First-principles data

Q: What does PBE0-D3(BJ)//ωB97X-D3(BJ) give for the gas-phase protolysis Ru(CH3)Cp(CO)2 + HCOOH → Ru(HCOO)Cp(CO)2 + CH4 (remark: the same calculation in ωB97M-V missed its lab check on transition metals' reaction enthalpies)?
A: The heat of reaction ΔH at 298 K is -48.9 kJ/mol.

Q: What does ωB97M-V//ωB97X-D3(BJ) give for the gas-phase silylation CrO2Cl2 + SiH2Cl2 → CrO2(SiHCl2)Cl + HCl (remark: not checked against measurements; a species has a lower, rearranged form)?
A: The heat of reaction ΔH at 298 K is 23.9 kJ/mol, the reaction Gibbs energy Δ_rG at 100 °C and 1 bar is 27.4 kJ/mol, the reaction Gibbs energy Δ_rG at 200 °C and 1 bar is 29.2 kJ/mol, the reaction Gibbs energy Δ_rG at 300 °C and 1 bar is 30.9 kJ/mol and the reaction Gibbs energy Δ_rG at 400 °C and 1 bar is 32.8 kJ/mol.

Task: estimate the CCSD(T)//ωB97X-D3(BJ) result for the gas-phase proton-transfer reaction Pt(CH3O)Cl(CO)2 + CH3OH → Pt(CH3O)2(CO)2 + HCl (remark: the same calculation in ωB97M-V missed its lab check on transition metals' reaction enthalpies).
Answer: heat of reaction ΔH at 298 K 75.8 kJ/mol

Q: What does r2SCAN-D4//ωB97X-D3(BJ) give for the gas-phase ligand exchange WH3Cl2 + BH3 → WH4Cl + BH2Cl (remark: not checked against measurements; strong spin-orbit coupling is left out)?
A: The heat of reaction ΔH at 298 K is 53.3 kJ/mol.